DFT results

trigonal Cd₆S₅Se (space group P3m1) by r2SCAN (remark: doubtful: it includes the strain energy of another functional's geometry) => ΔHf -0.80 eV atom⁻¹
orthorhombic RuVO₄ (space group Cmmm) by SCAN => D(E) averaged from about 0.2 eV below to about 0.2 eV above EF 0.578 states/eV per atom
orthorhombic ordered Ta₀.₅Nb₀.₅Bi (space group Imm2) by PET-OMAD-S (machine-learned potential) => ΔHf 0.36 eV atom⁻¹
orthorhombic ordered RuGe₀.₅Si₀.₅ (space group Pmn2₁), +1% biaxial (001) strain at constant perpendicular cell length by PBEsol => mean nearest-neighbour distance 2.470 Å, shortest Ru nearest-neighbour distance 2.451 Å, largest Ru–ligand distance in the first coordination shell 2.537 Å
In2GaAl3N6 (space group P31m), -1.2% uniaxial strain along [0001] by RPBE => electron effective mass m* 0.19 m₀
monoclinic NbS₂Cl₂ (space group C2/m), under uniaxial strain of -2.4% in the [100] direction by GLLB-SC => calculated lowest direct bandgap 2.443 eV
trigonal ScLuAl₂O₆ (space group P3̄m1) by r2SCAN => average volume per atom 10.7 Å³ per atom
trigonal Pb₂Si₄C₃Ge₃ (space group P3m1) by r2SCAN+rVV10 (remark: doubtful: it includes the strain energy of another functional's geometry) => ΔHf 0.53 eV atom⁻¹
orthorhombic NbTaV₂Si₄ (space group Pmmm) by PET-MAD-S 1.6 (machine-learned potential) => average volume per atom 14.3 Å³ per atom
In2GaP3 (space group P3m1) by PBEsol => Voigt–Reuss–Hill shear modulus 36.57 GPa, VRH-averaged elastic modulus E 93.56 GPa, stiffness matrix element C11 124.0 GPa, stiffness matrix element C12 44.89 GPa, stiffness matrix element C13 39.35 GPa
rhombohedral CoPSe₃ (space group R3̄), 8 GPa by rev-vdW-DF2 => D(E) averaged from about 0.2 eV below to about 0.2 eV above EF 0.390 states/eV per atom
monoclinic ordered PtGe₀.₁₂₅Si₀.₈₇₅ (space group Pm) by PBE => calculated bandgap energy 0.00 eV
L12 Pd₃Fe (space group Pm3̄m) by PET-OMat-S (machine-learned potential) => average volume per atom 14.7 Å³ per atom
monoclinic ordered WS₀.₇₅Te₁.₂₅ (space group Pm), ε = +2% along [010], all other strain components zero by r2SCAN+D3(BJ) => mean nearest-neighbour distance 2.581 Å, shortest W nearest-neighbour distance 2.391 Å, largest W–ligand distance in the first coordination shell 2.851 Å
Co3Ir (space group Pmm2) by PBEsol => D(E) averaged from about 0.2 eV below to about 0.2 eV above EF 1.044 states/eV per atom, spin polarization near the Fermi level -25.72 %, max. atomic spin moment ms 1.871 Bohr magnetons
cubic zinc sulphide, +1.5% biaxial (110) strain at constant perpendicular cell length by HSE06@PBE => calculated bandgap energy 3.18 eV [measured: unstrained ZnS (β, F-43m): band gap = 3.66 eV]